formula	symmetry	theory	remark	alloy formation enthalpy from the F4̄3m parent compounds NaCdAs and NaCdP [meV per atom]
Na₂Cd₂AsP	P4̄m2, tetragonal	LDA	-	2.989
Na₄Cd₄As₃P	P4̄3m, cubic	LC-ωPBE	doubtful: it includes the strain energy of another functional's geometry	2.287